Computed values

Q: What does HISS give for nitrogen replacing oxygen (NO) (3-fold site) in artroeite (H2PbAlO2F3) (1 of 8 replaced) (remark: doubtful: the result may have an error that comes from the set-up or the analysis)?
A: The largest spin moment on one atom is 0.280 μB.

Q: What does v2-sregTM give for the (10-10) CsVMo2O8 surface in P-3m1, #164 (4.9 Å thick)?
A: The largest spin moment on one atom is 0.682 μB.

Task: estimate the DFT-r2SCAN result for the (100) MgSnFeF6 surface in C2, #5 (7.9 Å thick).
Answer: largest spin moment on one atom 3.506 μB

Task: estimate the DFT-r2SCAN result for a neutral vacancy on the silicon sublattice (VSi) in Mg2SnSiN4 in P222_1, #17 (32-atom simulation cell).
Answer: largest spin moment on one atom 0.724 μB

Q: What does HISS give for CaCoO in P42/mmc (remark: doubtful: the run may have ended in a false, metastable or unconverged electronic or spin state)?
A: The largest spin moment on one atom is 1.411 μB.

Task: estimate the optB86b-vdW result for Bi substituting for Te in Rb2KTeH in P4/mmm (1 in 8) (remark: doubtful: differences from other cells or methods may come from unequal k-meshes, smearings or other settings).
Answer: largest spin moment on one atom 0.325 μB

Task: estimate the DFT-HSE06 result for a (001)-cut slab of Ba4PtP (~10 Å thick, indexed on the ordered crystal's axes, outermost Pt replaced by Rh).
Answer: largest spin moment on one atom 0.021 μB

Task: estimate the r2SCAN+D3(BJ) result for Zr2TiVS8 in P-3m1, #164.
Answer: largest spin moment on one atom 1.291 μB